crystal & space group & case & theory & remark & result \\
\hline
Fe$_6$Nb$_6$SO$_{23}$ & P1 & - & SCAN+rVV10 & not the ground state & largest spin moment on one atom 4.133 μB \\
Fe$_4$Pd$_4$Ni$_5$ & - & film, in (100) orientation,, thickness: approx. 9 Å, indexing: ordered cell & HSE06 & - & largest spin moment on one atom 3.558 μB \\
Y$_3$RuO$_7$ & C222$_1$ & - & BEEF-vdW & not the ground state & largest spin moment on one atom 2.011 μB \\
nickel trifluoride & - & film, in (11$\bar{2}$0) orientation,, approximately 10 Å thick, with H on the outermost F sites & r2SCAN & - & largest spin moment on one atom 0.992 μB \\
Mn$_2$GeSe$_4$ & I$\bar{4}$2m & (101) facet, slab thickness = 5.1 Å & LDA & not the ground state & largest spin moment on one atom 4.135 μB \\
BaMnFeP$_2$ & I$\bar{4}$m2 & - & HSE06 & doubtful & largest spin moment on one atom 3.466 μB \\
Mg$_2$Hg$_4$MnZnTe$_8$ & I$\bar{4}$2m & - & r2SCAN+rVV10 & - & largest spin moment on one atom 4.542 μB \\
wolframite nickel tungstate & - & (110) facet, slab thickness = 7.1 Å & LDA+U & not the ground state & largest spin moment on one atom 1.686 μB \\
RbTbS$_2$ & R$\bar{3}$m & - & PBEsol & - & largest spin moment on one atom 5.865 μB \\
SrNiF$_4$ & Cmc2$_1$ & - & HISS & not the ground state & largest spin moment on one atom 1.816 μB \\
VAl$_4$O$_7$ & Cmcm & - & mBEEF & - & largest spin moment on one atom 2.716 μB \\
2H-vanadium disulfide & P6$_3$/mmc & 2D sheet, 1L & r2SCAN+rVV10 & - & largest spin moment on one atom 1.033 μB \\
Rb2CuCl2Br2 & Cmce & (100) surface, 8.1 Å film & LDA+U & - & largest spin moment on one atom 0.475 μB \\
ZnIn$_2$VO$_6$ & P1 & - & r2SCAN+D3(BJ)-ATM & - & largest spin moment on one atom 0.804 μB \\
K$_2$TiFeO$_6$ & P4mm & neutral Va$_{\mathrm{Fe}}$ center, calculated in a cell of 40 atoms & r2SCAN & - & largest spin moment on one atom 2.442 μB \\
rubidium potassium osmium oxide RbK2OsO4 & I-4m2, No. 119 & (100) face, slab thickness = 6.3 Å & LDA+SOC & - & largest spin moment on one atom 0.522 μB; largest orbital moment on one atom, in size 0.388 μB \\
Sr$_5$Ca & Pmmn & Zr$_{\mathrm{Ca}}$ center, site fraction 1/4 & PBEsol & - & largest spin moment on one atom 2.168 μB \\
NaPrO$_2$ & I4$_1$/amd & (001) facet, slab thickness = 5.4 Å & TASK & - & largest spin moment on one atom 1.864 μB \\
Sr$_3$Cr$_2$O$_8$ & R$\bar{3}$m & neutral N$_{\mathrm{i}}$ center, calculated in a cell of 26 atoms & LDA & doubtful: differences from other cells or methods may come from unequal k-meshes, smearings or other settings & largest spin moment on one atom 0.000 μB \\
V$_4$AlSe$_8$ & F$\bar{4}$3m & (001) facet, slab thickness = 5.0 Å & HSE06 & doubtful: the cells may be in different spin or electronic states, so their differences needn't come from the stated change & largest spin moment on one atom 1.911 μB \\
K2OsBr6 & C2/m & (001) surface, 11.9 Å film & HSE12 & - & largest spin moment on one atom 1.505 μB \\
Sr$_3$CoPtO$_6$ & R$\bar{3}$c & - & WC & - & largest spin moment on one atom 2.518 μB \\
Ta$_2$MoCrN$_4$ & P$\bar{6}$m2 & (11$\bar{2}$0) facet, slab thickness = 5.7 Å & r2SCAN+rVV10 & doubtful: the result may have an error that comes from the set-up or the analysis & largest spin moment on one atom 2.451 μB \\
Ca$_2$TeCl$_2$ & P$\bar{3}$m1 & Br$_{\mathrm{Te}}$ center, site fraction 1/6 & r2SCAN+D3(BJ) & - & largest spin moment on one atom 0.046 μB \\
Sc$_6$IrO$_{12}$ & R$\bar{3}$ & - & PBEsol & - & largest spin moment on one atom 1.268 μB \\
L12 FePd$_3$ & - & Ta$_{\mathrm{Pd}}$ center, site fraction 1/24 & rev-vdW-DF2 & - & largest spin moment on one atom 3.165 μB \\
ZnBF$_5$ & C2/c & Bi$_{\mathrm{Zn}}$ center, site fraction 1/4 & PBEsol & doubtful: two programs disagree under PBEsol & largest spin moment on one atom 0.221 μB \\
TlMnAlF$_6$ & P312 & - & r2SCAN & - & largest spin moment on one atom 4.435 μB \\
Mn$_2$CoO$_6$ & P$\bar{3}$1m & 2D sheet, 1L & HSE06+D3(BJ) & - & largest spin moment on one atom 3.025 μB \\
CuHgF$_5$ & C2/m & - & LDA & - & largest spin moment on one atom 0.000 μB \\
KMoPO$_5$Cl & P4/nmm & (100) facet, slab thickness = 12.9 Å & PBEsol & - & largest spin moment on one atom 0.469 μB \\
Co6BSn2 & Fm-3m & (111) surface, 8.6 Å film & PBEsol & - & largest spin moment on one atom 0.840 μB \\